Simulation summary

Q: What does r²SCAN give for the (10-10) surface of La3CoAl3Sn2 (P-62m) (12.8 Å film)?
A: The near-Fermi-level density of states (DOS, window half-width ≈ 0.2 eV) is 0.600 states/eV per atom.

Task: estimate the EAM (force field) result for the (10-11) surface of CoCu (R-3m) (8.5 Å film).
Answer: surface energy σ 1.88 J m⁻²

Q: What does r²SCAN give for Os-site Bi ($\mathrm{Bi_{Os}}$) in OsZnF$_6$ (No. 148) (1 out of 4)?
A: The a is 5.075 Å, the c lattice constant is 14.39 Å, the ⟨d$_{NN}$⟩ (dopant site, 6-fold coordination) is 2.254 Å and the atomic volume change ΔΩ/Ω$_0$ is 6.391 %.

Task: estimate the PBEsol+SOC result for a (100)-oriented surface of CuNi$_2$Co (No. 139) (5.2 Å thick).
Answer: near-Fermi-level density of states (DOS, window half-width ≈ 0.2 eV) 1.373 states/eV per atom, maximum atom-resolved spin moment 1.910 μB and maximum absolute local orbital moment 0.140 μB

Task: estimate the PBEsol result for the (100) surface of MgAu8Ga2 (C2/m) (14.2 Å film).
Answer: work function φ 4.63 eV

Q: What does PET-MAD-S 1.6 (machine-learned potential) give for Fr3K2AgSb2 (R-3m)?
A: The mean atomic volume is 42.3 Å³/atom.

Q: What does r²SCAN+SOC give for Si-site Ge ($\mathrm{Ge_{Si}}$) (next to 5 Ni and 4 Pt) in Ni$_3$PtSi$_2$ (No. 99) (1 out of 8) (remark: doubtful: it includes the strain energy of another functional's geometry)?
A: The substitution energy E$_{sub}$ is 0.81 eV.

Task: estimate the HSE06 result for Ni$_3$Pd$_3$Co (No. 44).
Answer: magnetic moment 0.83 Bohr magnetons per atom

Task: estimate the PET-OMAD-S (machine-learned potential) result for PbAlTi$_6$ (No. 164).
Answer: formation energy -0.19 eV per atom

Q: What does r²SCAN+rVV10 give for Ge$_6$AsNO$_8$F$_6$ (No. 146)?
A: The median ħω of optical transitions is 7.255 eV.

Q: What does PBEsol give for the (10-10) surface of α-UO3 (P-3m1) (13.0 Å film)?
A: The surface energy σ is 0.67 J m⁻².

Task: estimate the vdW-DF-cx result for a (11-20)-oriented surface of MnLaSbO$_6$ (No. 149) (5.1 Å thick).
Answer: EA 4.80 eV